When PtInGe (101) (space group P4/nmm) is calculated with r2SCAN+rVV10, the work function is 4.5 eV.
We ran r2SCAN meta-GGA on TaGa2 (013) (space group Pnma) and found that its work function is 4.5 eV.